the reaction SiHOC(CF3)(CHC(CF3)(O))* → hfac* + SiH* on Ru(0001), hfac: hexafluoroacetylacetonate by rev-vdW-DF2 (remark: this method missed its lab check) → activation barrier from the adsorbed reactant 0.32 eV
ligand loss from Mo(N(CH<sub>3</sub>)<sub>2</sub>)2* to give Mo(N(CH<sub>3</sub>)<sub>2</sub>)* and N(CH<sub>3</sub>)<sub>2</sub>* on Mo(111) by optB88-vdW//rev-vdW-DF2 (remark: the same calculation in rev-vdW-DF2 missed its lab check) → activation barrier from the adsorbed reactant 0.46 eV
the reaction BF2* → BF* + F* on Ir(211) by r2SCAN+rVV10//rev-vdW-DF2 (remark: the same calculation in rev-vdW-DF2 missed its lab check) → activation barrier from the adsorbed reactant 0.76 eV
elementary step CHCHCHCH* → CHCHCCH* + H* on Si-terminated MoSi<sub>2</sub>(10-11) (hexagonal phase) by r2SCAN+rVV10//rev-vdW-DF2 (remark: the same calculation in rev-vdW-DF2 missed its lab check) → activation barrier from the adsorbed reactant 0.81 eV